Compound, System, Method, Remark, Result
surface reaction BI* + H* → HI* + B* on the Cu(111) surface, -, rev-vdW-DF2, not checked against measurements, ΔrE for separately adsorbed species 1.90 eV
Ru(0001) with a terrace F density of 1.0 per nm², "etch step *RuF4 + *F → RuF5(g) (the Ru is an adatom, and takes F from the terrace), cell area 1.01 nm²", rev-vdW-DF2//r²SCAN+rVV10, not checked against measurements; its electronic state is in doubt; other bonds change too; the open-shell product is less sure, net reaction energy after product desorption 4.71 eV
amorphous WO3 with 4.1 OH per nm² (a model of tungsten's native oxide), "reaction O-H* + SiMe2(NMe2)2 → O-SiMe2(NMe2)* + HNMe2 (with further changes of bonds; SiMe2(NMe2)2 = bis(dimethylamino)dimethylsilane), 1.46 nm² cell", optB88-vdW//r²SCAN+rVV10, not checked against measurements; one patch of a glass that a learned potential made; other bonds change too, "ΔEr for forming the adsorbed products from the non-interacting reactants -2.37 eV; ΔE, separated reactants → separated products -1.78 eV; reaction energy for desorption of the gaseous product 0.60 eV"
otherwise clean Si(111)-2×2 with adatoms, "reaction Cl* + H* → HCl(g) (recombinative desorption) at an adatom and the nearest rest atom (Si-Cl and Si-H), 1.54 nm² cell", HSE06-D3(BJ)//r²SCAN+rVV10, not checked against measurements, energy of reaction to the separated products 2.73 eV; surface reaction energy excluding product desorption 2.30 eV; energy cost of desorbing the gaseous product from the surface 0.43 eV
the reaction cyclo[C(CHCH)CHCHCHCHCH]* + O* → cyclo[C(CCH)CHCHCHCHCH]* + OH* on Mo(110), -, r²SCAN+rVV10//rev-vdW-DF2, not checked against measurements, ΔrE for separately adsorbed species 0.43 eV
the reaction Al(CH3)Cl2* → Al(CH3)Cl* + Cl* on Al-terminated Al3Ta(110), -, r²SCAN+rVV10//rev-vdW-DF2, this method puts whole depositions too far uphill, ΔrE for separately adsorbed species 0.54 eV
a-Si3N4 surface bearing 4.3 NH2 groups and 4.3 NH groups per nm², "reaction [C5H7O2]* + Ru(dmbd)(CO)3 → [C5H7O2]Ru(dmbd)(CO)2* + CO (Ru(dmbd)(CO)3 = tricarbonyl(2,3-dimethylbutadiene)ruthenium) at a full inhibitor layer of acetylacetone (enol) (bound by Hacac + NH2* → C5H7O2* + NH3; 3.4 per nm²), supercell area of 1.16 nm²", HSE06-D3(BJ)//r²SCAN+rVV10, not checked against measurements; its edge-sharing tetrahedra may be unusually reactive; one patch of a glass that a learned potential made; the slab has a lower form, "ΔEr for forming the adsorbed products from the non-interacting reactants 0.50 eV; ΔE, separated reactants → separated products 0.73 eV"
non-crystalline SiO2 with 4.1 surface OH groups per square nanometer, "reaction O-[C3H9Si]* + HfI4 → O-HfI3* + [C3H9Si]I at a full inhibitor layer of (dimethylamino)trimethylsilane (bound by SiMe3(NMe2) + H* → SiC3H9* + C2H7N; 2.8 per nm²), less one molecule per cell,, supercell area of 1.45 nm²", r²SCAN+rVV10, not checked against measurements; one patch of a glass that a learned potential made; the slab has a lower form, "ΔEr for forming the adsorbed products from the non-interacting reactants -0.29 eV; ΔE, separated reactants → separated products -0.40 eV"
organosilicate glass (SiCOH) with one methyl group to three Si (modelled as Si30C10O55H30), "reaction Si-O + H2O → Si-OH + H-O of one molecule with one Si-O bond, at one 1.63 Å bond picked for a low product, with the attacked Si bonded to 3 O and 1 C, and the leaving O to 2 Si at an angle of 151° to the bond", PBE0-D3(BJ) on r²SCAN+rVV10 geometries, the same calculation in r2SCAN+rVV10 missed its lab check on reaction energies; the glass is a bond-switching model, "net reaction energy E_rxn (reference: molecule in vacuum and empty glass matrix, negative values favorable) -0.72 eV"
"loss of one H atom from adsorbed H2O to the surface, forming OH* and H*, on Al-terminated Al3Ti(110)", -, r²SCAN+rVV10//rev-vdW-DF2, not checked against measurements, ΔrE for separately adsorbed species -0.95 eV
Ir(CH2CHCHCH2)* + O* → Ir* + CH2CHCH(CH2)O* on Ir(111), -, rev-vdW-DF2, this method puts whole depositions too far uphill, ΔrE for separately adsorbed species 0.82 eV
reaction Al(CH3CH(CH2)CH3)3Cl* → Al(CH3CH(CH2)CH3)2Cl* + CH3CH(CH2)CH3* on Al-terminated θ-CuAl2(001), -, RPBE//rev-vdW-DF2, this method puts whole depositions too far uphill, ΔrE for separately adsorbed species -0.50 eV
pristine TiN(100), "reaction IMe → C5H7N2* + H* (by C-H scission, with the H going to the surface's N; IMe = 1,3-dimethylimidazol-2-ylidene), supercell area of 1.16 nm²", RPBE//r²SCAN+rVV10, not checked against measurements, ΔEr for forming the adsorbed products from the non-interacting reactants 0.65 eV
amorphous SiBCN with 8% H (modelled as Si28B24N54C8H10), "reaction Si-C + HF → Si-F + H-C of one molecule with one Si-C bond, at one 1.96 Å bond picked as typical, with the attacked Si bonded to 3 N and 1 C, and the leaving C to 1 B and 3 Si at angles of 80°, 108° and 134° to the bond", PBE0-D3(BJ) on r²SCAN+rVV10 geometries, the same calculation in r2SCAN+rVV10 missed its lab check on reaction energies; the glass is a bond-switching model; other bonds change too; this glass's gap and easiest reactions may be those of defects; the molecule splits at another bond first, "net reaction energy E_rxn (reference: molecule in vacuum and empty glass matrix, negative values favorable) -0.67 eV"
dissociation step SiBr2N(CH3)2(a) → N(CH3)2(a) + SiBr2(a) on the Si-terminated (10-11) slab of hexagonal MoSi2, -, optB88-vdW//rev-vdW-DF2, not checked against measurements, ΔrE for separately adsorbed species -0.23 eV
RhCl(CO)* → Rh(CO)* + Cl* on Rh(111), -, r²SCAN+rVV10//rev-vdW-DF2, this method puts whole depositions too far uphill; the slab's lower magnetic state isn't used, ΔrE for separately adsorbed species 0.30 eV